* GaN, substitutional Os on the Ga site, ground-state configuration in each charge state: HSE06 (remark: not checked against measurements) transition level ε(2+/1+) measured from the VBM 1.00 eV, pressure dependence of the (+2/+1) level above E$_{V}$, d(E$_{T}$ − E$_{V}$)/dP -9 meV/GPa, rate of change with pressure of E$_{C}$ − E$_{T}$ for the (+2/+1) level 47 meV/GPa
* surface reaction NiCl$_{2}$* + H* → NiCl* + HCl* on the Al-terminated Ni$_{2}$Al$_{3}$(10$\bar{1}$1) surface: harmonic transition-state theory on optB88-vdW//rev-vdW-DF2 (remark: the same calculation in rev-vdW-DF2 missed its lab check on barriers; the saddle is only one stage's, and another may be higher; DFT didn't follow the whole path) log10 k$_{fwd}$ (s⁻¹ per site, unit coverages) at 200 °C -9.6, log10 k$_{fwd}$ (s⁻¹ per site, unit coverages) at 300 °C -5.4, log10 k$_{fwd}$ (s⁻¹ per site, unit coverages) at 400 °C -2.6, common logarithm of the rate constant of the back reaction in s⁻¹ per site, at 300 °C and unit coverages 11.6